Calculated properties

In on Hf's site next to N on O's site in monoclinic HfO2 [P21/c] (charge -1, spin 1/2, on the O site with 3 Hf at a mean 2.08 Å, about C1 symmetry) was studied in r²SCAN on HSE06 geometries (remark: this charge is never the stable one), where its total hafnium spin population equals -0.01 electrons, its total indium spin population equals 0.00 electrons, its total nitrogen spin population equals 0.86 electrons and its total oxygen spin population equals 0.14 electrons.